DFT results

Calculations on gaseous TMCTS (name: 2,4,6,8-tetramethylcyclotetrasiloxane) with ωB97M-V//ωB97X-D3(BJ) yield an energy change on structural relaxation of the cation after vertical ionization of -0.84 eV.

Calculations on gaseous GaBrI (name: bromoiodogallium) with ωB97M-V//ωB97X-D3(BJ) yield an energy change on structural relaxation of the cation after vertical ionization of -1.02 eV and an E(anion//anion) − E(anion//neutral) of -0.70 eV.

Calculations on gaseous Mn(iPr-amd) (name: (N,N'-diisopropylacetamidinato)manganese) with ωB97M-V//ωB97X-D3(BJ) yield an energy change on structural relaxation of the cation after vertical ionization of -0.25 eV and an E(anion//anion) − E(anion//neutral) of -0.10 eV.

Calculations on gaseous Ga(CF3)3 (name: tris(trifluoromethyl)gallium) with ωB97M-V//ωB97X-D3(BJ) yield an energy change on structural relaxation of the cation after vertical ionization of -1.36 eV and an E(anion//anion) − E(anion//neutral) of -0.86 eV.